PdNi2Ga intermetallic (space group P4/mmm) | DFT (r2SCAN) | magnetic moment 0.23 μB per atom